Simulation summary

Nb2S3 in P21/m | r2SCAN | pressure shift rate of the highest-frequency vibrational mode: 2.2 cm-1/GPa | Grueneisen coefficient of the highest-lying vibrational mode: 0.45